DFT results

* Mo1 Nb1 P3 V1 (space group R3, no. 146): HSE06 density of states within about 0.2 eV of the Fermi level 0.395 states/eV per atom
* Ni2 Pd1 Tl1 (space group P4/mmm, no. 123): HSE03 density of states within about 0.2 eV of the Fermi level 0.360 states/eV per atom, spin polarisation near the Fermi level -20.95 %, largest spin moment on one atom 0.920 μB
* Au2 Mo1 Nb2 (space group I4/mmm, no. 139): PBEsol density of states within about 0.2 eV of the Fermi level 0.545 states/eV per atom, shear modulus (Hill average) 73.48 GPa, Young's modulus (Hill average) 197.9 GPa, elastic constant C11 297.4 GPa, elastic constant C12 187.4 GPa, elastic constant C13 165.0 GPa
* Cu1 Pd1 V3 (space group I4mm, no. 107): MS-B86bl density of states within about 0.2 eV of the Fermi level 0.842 states/eV per atom
* Au1 Mg1 Y2 (space group P4/mmm, no. 123): OFR2 density of states within about 0.2 eV of the Fermi level 0.805 states/eV per atom, mean Fermi velocity 3.634 10⁵ m/s
* Al1 As2 In3 Sb2 (space group R3m, no. 160): LDA density of states within about 0.2 eV of the Fermi level 0.039 states/eV per atom
* Ge3 Ru2 Si1 (space group P3m1, no. 156), keeping the Sn₂SiGe₃ lattice: optPBE-vdW (remark: doubtful: a control may not isolate what it is meant to, or may not be quite as described) density of states within about 0.2 eV of the Fermi level 0.740 states/eV per atom
* AuSn2 (space group Pnnm), +4.5% biaxial strain in the (010) plane: LDA (VWN) density of states within about 0.2 eV of the Fermi level 0.443 states/eV per atom
* Hf2AlC (space group R-3m): r2SCAN density of states within about 0.2 eV of the Fermi level 0.248 states/eV per atom, mean Fermi velocity 6.440 10⁵ m/s
* L12 TiIr3 (space group Pm-3m), at 20 GPa: vdW-DF2 density of states within about 0.2 eV of the Fermi level 0.730 states/eV per atom, mean Fermi velocity 4.717 10⁵ m/s
* Au1 Mg1 P1 (space group P4/nmm, no. 129): LAK density of states within about 0.2 eV of the Fermi level 0.039 states/eV per atom
* Al2 Nb1 Rh4 Ti1 (space group Pmm2, no. 25), keeping the TiNbCo₄Al₂ lattice: r2SCAN (remark: doubtful: the average over energy may be far from the value at the Fermi level itself, and can even change the other way) density of states within about 0.2 eV of the Fermi level 0.586 states/eV per atom
* Li5AgCu4 (space group Cmmm): rev-vdW-DF2 density of states within about 0.2 eV of the Fermi level 0.319 states/eV per atom
* AlLaPtAu (space group R3m): vdW-DF-C09 density of states within about 0.2 eV of the Fermi level 0.596 states/eV per atom, mean Fermi velocity 5.564 10⁵ m/s
* Ag1 Pd2 Sc1 (space group P4/mmm, no. 123): PBEsol density of states within about 0.2 eV of the Fermi level 0.322 states/eV per atom, mean Fermi velocity 2.560 10⁵ m/s, shear modulus (Hill average) 62.73 GPa, Young's modulus (Hill average) 165.4 GPa, elastic constant C11 214.8 GPa, elastic constant C12 109.0 GPa
* Ba1 La1 Pd2 (space group P4/mmm, no. 123): GAM density of states within about 0.2 eV of the Fermi level 0.729 states/eV per atom, mean Fermi velocity 3.780 10⁵ m/s
* B3 Mo1 (space group R-3m, no. 166), biaxially strained by +0.8% in the (0001) plane: PBEsol density of states within about 0.2 eV of the Fermi level 0.117 states/eV per atom, energy relative to the unstrained cell 2.166 meV/atom, mean in-plane stress, positive in tension 4.746 GPa
* Ba2TaSnO6 (space group P4/mmm): PBEsol density of states within about 0.2 eV of the Fermi level 0.104 states/eV per atom, shear modulus (Hill average) 79.54 GPa, Young's modulus (Hill average) 198.3 GPa, elastic constant C11 299.8 GPa, elastic constant C12 78.80 GPa, elastic constant C13 60.79 GPa
* Al1 As1 B3 Sb3 (space group Pm, no. 6): optB88-vdW density of states within about 0.2 eV of the Fermi level 0.060 states/eV per atom
* Rh2 Ta1 (space group Cmmm, no. 65): LDA density of states within about 0.2 eV of the Fermi level 0.501 states/eV per atom
* Sn3Ge3Pb4 (space group R3m): PBEsol density of states within about 0.2 eV of the Fermi level 0.176 states/eV per atom
* Ti3HfIn2 (space group P4/mmm): HSE06 density of states within about 0.2 eV of the Fermi level 0.580 states/eV per atom
* Hf3 Sc1 Zr2 (space group P-62m, no. 189): HSE06 density of states within about 0.2 eV of the Fermi level 0.486 states/eV per atom
* Ag1 Mg4 Rh1 (space group P4/mmm, no. 123), pressure: 1.5 GPa: LDA density of states within about 0.2 eV of the Fermi level 0.282 states/eV per atom